First-principles data

Crystal	Space group	Theory	Result
Sc5IrGa4	P4/mmm	r2SCAN	interband ε2 (0.5 eV) 30; interband ε2 (0.75 eV) 23; interband ε2 (1 eV) 25; interband ε2 (1.25 eV) 37; interband ε2 (1.5 eV) 39; interband ε2 (2 eV) 25
intermetallic Pd$_5$Pt$_6$Al	Immm, no. 71	r2SCAN	interband ε2 (3 eV) 11; interband ε2 (5 eV) 4.5